Computed values

precursor complex for the gas-phase CuI + SiH2 → Cu(SiH2I) insertion, spin-zero state | ωB97X-D3(BJ) | Cu–I separation for the bond that undergoes scission in the reaction: 2.39 Å | Mayer bond order of the Cu–I bond broken in the reaction: 1.03 | Cu–Si separation for the bond created by the reaction: 2.19 Å | Cu-Si Mayer bond order (bond formed by the reaction): 1.03 | Si–I separation for the bond created by the reaction: 4.58 Å | Si-I Mayer bond order (bond formed by the reaction): 0.08
gaseous AlCl2(NMe3)⁻, singlet, anion of: dichloro(trimethylamine)aluminium | ωB97X-D3(BJ) | ZPVE: 3.405 eV
bare Cu(111), pentakis(dimethylamido)tantalum adsorbed on a full inhibitor layer of acetylacetone (enol) (bound by Hacac → C5H7O2* + ½ H2; 2.7 per nm²), less one molecule per cell,, 1.48 nm² cell | optB88-vdW//r2SCAN+rVV10 (remark: not checked against measurements) | adsorption energy of the intact molecule, negative when bound: -1.20 eV
reduced-density amorphous InGaZnO4 (ρ = 4.75 g cm⁻³), O atom (bonded to 1 In, 1 Ga and 1 Zn at 1.84 to 2.16 Å), no defects, quench #3 | r2SCAN with semicore states (remark: such values missed their lab check; a learned potential made the glass) | ¹⁷O quadrupolar coupling constant C_Q: 4.22 MHz